With r2SCAN meta-GGA, we obtain for Ca2Au3As [Fmmm] an interband imaginary permittivity ε″ at 0.5 eV of 25, an interband imaginary permittivity ε″ at 0.75 eV of 15, an interband imaginary permittivity ε″ at 1 eV of 22, an interband imaginary permittivity ε″ at 1.25 eV of 30, an interband imaginary permittivity ε″ at 1.5 eV of 20 and an interband imaginary permittivity ε″ at 2 eV of 13.

Calculations on Pt2SnSe3 [P-3m1] with r2SCAN meta-GGA yield an interband imaginary permittivity ε″ at 3 eV of 14 and an interband imaginary permittivity ε″ at 5 eV of 7.3.

Calculations on YRu2As2 [I4/mmm] with r2SCAN meta-GGA yield an interband imaginary permittivity ε″ at 0.5 eV of 25, an interband imaginary permittivity ε″ at 0.75 eV of 28, an interband imaginary permittivity ε″ at 1 eV of 23, an interband imaginary permittivity ε″ at 1.25 eV of 18, an interband imaginary permittivity ε″ at 1.5 eV of 14 and an interband imaginary permittivity ε″ at 2 eV of 16.

With r2SCAN+rVV10, we obtain for TaNi2Te2 [Pnma] an interband imaginary permittivity ε″ at 0.5 eV of 8.1, an interband imaginary permittivity ε″ at 0.75 eV of 8.0, an interband imaginary permittivity ε″ at 1 eV of 13, an interband imaginary permittivity ε″ at 1.25 eV of 20, an interband imaginary permittivity ε″ at 1.5 eV of 20 and an interband imaginary permittivity ε″ at 2 eV of 15.

Calculations on Nb2Pd9Zn [P4/mmm] with r2SCAN meta-GGA yield an interband imaginary permittivity ε″ at 0.5 eV of 31, an interband imaginary permittivity ε″ at 0.75 eV of 32, an interband imaginary permittivity ε″ at 1 eV of 40, an interband imaginary permittivity ε″ at 1.25 eV of 49, an interband imaginary permittivity ε″ at 1.5 eV of 43 and an interband imaginary permittivity ε″ at 2 eV of 43.

With r2SCAN meta-GGA, we obtain for LaMgAg2Au4 [R-3m] an interband imaginary permittivity ε″ at 0.5 eV of 74, an interband imaginary permittivity ε″ at 0.75 eV of 49, an interband imaginary permittivity ε″ at 1 eV of 38, an interband imaginary permittivity ε″ at 1.25 eV of 30, an interband imaginary permittivity ε″ at 1.5 eV of 28 and an interband imaginary permittivity ε″ at 2 eV of 16.

Calculations on YCu2Zn2 [P4/nmm] with r2SCAN meta-GGA yield an interband imaginary permittivity ε″ at 0.5 eV of 107, an interband imaginary permittivity ε″ at 0.75 eV of 46, an interband imaginary permittivity ε″ at 1 eV of 36, an interband imaginary permittivity ε″ at 1.25 eV of 18, an interband imaginary permittivity ε″ at 1.5 eV of 11 and an interband imaginary permittivity ε″ at 2 eV of 6.4.

Calculations on Ta2RhSi2 [C2/m] with r2SCAN meta-GGA yield an interband imaginary permittivity ε″ at 0.5 eV of 55, an interband imaginary permittivity ε″ at 0.75 eV of 41, an interband imaginary permittivity ε″ at 1 eV of 36, an interband imaginary permittivity ε″ at 1.25 eV of 34, an interband imaginary permittivity ε″ at 1.5 eV of 26 and an interband imaginary permittivity ε″ at 2 eV of 22.

Calculations on NiPt4Al [Cmmm] with r2SCAN meta-GGA yield an interband imaginary permittivity ε″ at 0.5 eV of 72, an interband imaginary permittivity ε″ at 0.75 eV of 57, an interband imaginary permittivity ε″ at 1 eV of 52, an interband imaginary permittivity ε″ at 1.25 eV of 39, an interband imaginary permittivity ε″ at 1.5 eV of 33 and an interband imaginary permittivity ε″ at 2 eV of 26.

With r2SCAN+rVV10, we obtain for MnGeON [P4/nmm] an interband imaginary permittivity ε″ at 0.5 eV of 7.3, an interband imaginary permittivity ε″ at 0.75 eV of 4.9, an interband imaginary permittivity ε″ at 1 eV of 3.6, an interband imaginary permittivity ε″ at 1.25 eV of 2.9, an interband imaginary permittivity ε″ at 1.5 eV of 2.7 and an interband imaginary permittivity ε″ at 2 eV of 3.4.

With r2SCAN meta-GGA, we obtain for YCoP [I41md] an interband imaginary permittivity ε″ at 3 eV of 4.5 and an interband imaginary permittivity ε″ at 5 eV of 8.5.

With r2SCAN meta-GGA, we obtain for Ca7Ag2Au2 [Imm2] an interband imaginary permittivity ε″ at 3 eV of 2.8 and an interband imaginary permittivity ε″ at 5 eV of 3.4.

With r2SCAN meta-GGA, we obtain for RhAuZn2 [P4/mmm] an interband imaginary permittivity ε″ at 0.5 eV of 35, an interband imaginary permittivity ε″ at 0.75 eV of 55, an interband imaginary permittivity ε″ at 1 eV of 34, an interband imaginary permittivity ε″ at 1.25 eV of 28, an interband imaginary permittivity ε″ at 1.5 eV of 25 and an interband imaginary permittivity ε″ at 2 eV of 15.

Calculations on YMo3B7 [Pnma] with r2SCAN meta-GGA yield an interband imaginary permittivity ε″ at 0.5 eV of 63, an interband imaginary permittivity ε″ at 0.75 eV of 39, an interband imaginary permittivity ε″ at 1 eV of 33, an interband imaginary permittivity ε″ at 1.25 eV of 28, an interband imaginary permittivity ε″ at 1.5 eV of 31 and an interband imaginary permittivity ε″ at 2 eV of 23.

Calculations on BaPtBi2 [Cmmm] with r2SCAN+rVV10 yield an interband imaginary permittivity ε″ at 0.5 eV of 24, an interband imaginary permittivity ε″ at 0.75 eV of 17, an interband imaginary permittivity ε″ at 1 eV of 29, an interband imaginary permittivity ε″ at 1.25 eV of 29, an interband imaginary permittivity ε″ at 1.5 eV of 19 and an interband imaginary permittivity ε″ at 2 eV of 18.

Calculations on Rh5Ga4Al [P4/mmm] with r2SCAN meta-GGA yield an interband imaginary permittivity ε″ at 3 eV of 12 and an interband imaginary permittivity ε″ at 5 eV of 4.9.

With r2SCAN meta-GGA, we obtain for Zr2Pd2Au [Cmcm] an interband imaginary permittivity ε″ at 0.5 eV of 63, an interband imaginary permittivity ε″ at 0.75 eV of 50, an interband imaginary permittivity ε″ at 1 eV of 24, an interband imaginary permittivity ε″ at 1.25 eV of 20, an interband imaginary permittivity ε″ at 1.5 eV of 15 and an interband imaginary permittivity ε″ at 2 eV of 13.

With r2SCAN meta-GGA, we obtain for Y2IrAu [P4/mmm] an interband imaginary permittivity ε″ at 0.5 eV of 32, an interband imaginary permittivity ε″ at 0.75 eV of 23, an interband imaginary permittivity ε″ at 1 eV of 20, an interband imaginary permittivity ε″ at 1.25 eV of 7.0, an interband imaginary permittivity ε″ at 1.5 eV of 6.7 and an interband imaginary permittivity ε″ at 2 eV of 6.9.

With r2SCAN meta-GGA, we obtain for AgIn2Sn [P4/mmm] an interband imaginary permittivity ε″ at 0.5 eV of 154, an interband imaginary permittivity ε″ at 0.75 eV of 79, an interband imaginary permittivity ε″ at 1 eV of 62, an interband imaginary permittivity ε″ at 1.25 eV of 50, an interband imaginary permittivity ε″ at 1.5 eV of 43 and an interband imaginary permittivity ε″ at 2 eV of 15.

With r2SCAN meta-GGA, we obtain for B2 RuGa [Pm-3m] an interband imaginary permittivity ε″ at 3 eV of 11 and an interband imaginary permittivity ε″ at 5 eV of 5.4.

With r2SCAN meta-GGA, we obtain for ordered HfGa1.5Al0.5 [Cmmm] an interband imaginary permittivity ε″ at 0.5 eV of 43, an interband imaginary permittivity ε″ at 0.75 eV of 39, an interband imaginary permittivity ε″ at 1 eV of 32, an interband imaginary permittivity ε″ at 1.25 eV of 28, an interband imaginary permittivity ε″ at 1.5 eV of 28 and an interband imaginary permittivity ε″ at 2 eV of 23.

Calculations on Mg8CuIn2 [Immm] with r2SCAN meta-GGA yield an interband imaginary permittivity ε″ at 0.5 eV of 64, an interband imaginary permittivity ε″ at 0.75 eV of 39, an interband imaginary permittivity ε″ at 1 eV of 32, an interband imaginary permittivity ε″ at 1.25 eV of 56, an interband imaginary permittivity ε″ at 1.5 eV of 50 and an interband imaginary permittivity ε″ at 2 eV of 30.

With r2SCAN meta-GGA, we obtain for GdPd2Ge2 [I4/mmm] an interband imaginary permittivity ε″ at 3 eV of 9.0 and an interband imaginary permittivity ε″ at 5 eV of 8.2.

Calculations on VCrRh2 [P4/mmm] with r2SCAN meta-GGA yield an interband imaginary permittivity ε″ at 0.5 eV of 67, an interband imaginary permittivity ε″ at 0.75 eV of 62, an interband imaginary permittivity ε″ at 1 eV of 71, an interband imaginary permittivity ε″ at 1.25 eV of 71, an interband imaginary permittivity ε″ at 1.5 eV of 54 and an interband imaginary permittivity ε″ at 2 eV of 40.

With r2SCAN meta-GGA, we obtain for FePd6Te [P4/mmm] an interband imaginary permittivity ε″ at 0.5 eV of 67, an interband imaginary permittivity ε″ at 0.75 eV of 54, an interband imaginary permittivity ε″ at 1 eV of 48, an interband imaginary permittivity ε″ at 1.25 eV of 43, an interband imaginary permittivity ε″ at 1.5 eV of 38 and an interband imaginary permittivity ε″ at 2 eV of 29.

Calculations on Cu3Ir4O12 [Im-3] with r2SCAN+U yield an interband imaginary permittivity ε″ at 3 eV of 5.2 and an interband imaginary permittivity ε″ at 5 eV of 5.1.

Calculations on AgSe3 [I4/mmm] with r2SCAN meta-GGA yield an interband imaginary permittivity ε″ at 0.5 eV of 131, an interband imaginary permittivity ε″ at 0.75 eV of 27, an interband imaginary permittivity ε″ at 1 eV of 12, an interband imaginary permittivity ε″ at 1.25 eV of 7.6, an interband imaginary permittivity ε″ at 1.5 eV of 25 and an interband imaginary permittivity ε″ at 2 eV of 28.

Calculations on Ag2HgGeTe2S2 [Fmm2] with r2SCAN+rVV10 yield an interband imaginary permittivity ε″ at 0.5 eV of 1.3, an interband imaginary permittivity ε″ at 0.75 eV of 2.3, an interband imaginary permittivity ε″ at 1 eV of 3.3, an interband imaginary permittivity ε″ at 1.25 eV of 3.8, an interband imaginary permittivity ε″ at 1.5 eV of 4.2 and an interband imaginary permittivity ε″ at 2 eV of 7.4.

With r2SCAN meta-GGA, we obtain for NiV2Se4 [C2/m] an interband imaginary permittivity ε″ at 0.5 eV of 11, an interband imaginary permittivity ε″ at 0.75 eV of 11, an interband imaginary permittivity ε″ at 1 eV of 16, an interband imaginary permittivity ε″ at 1.25 eV of 16, an interband imaginary permittivity ε″ at 1.5 eV of 16 and an interband imaginary permittivity ε″ at 2 eV of 11.

Calculations on LaPt4Ga [Cmmm] with r2SCAN meta-GGA yield an interband imaginary permittivity ε″ at 0.5 eV of 81, an interband imaginary permittivity ε″ at 0.75 eV of 59, an interband imaginary permittivity ε″ at 1 eV of 44, an interband imaginary permittivity ε″ at 1.25 eV of 34, an interband imaginary permittivity ε″ at 1.5 eV of 25 and an interband imaginary permittivity ε″ at 2 eV of 21.

Calculations on Zr2IrGe2 [C2/m] with r2SCAN meta-GGA yield an interband imaginary permittivity ε″ at 3 eV of 17 and an interband imaginary permittivity ε″ at 5 eV of 12.

Calculations on Ti5GaAl4 [P4/mmm] with r2SCAN meta-GGA yield an interband imaginary permittivity ε″ at 3 eV of 13 and an interband imaginary permittivity ε″ at 5 eV of 11.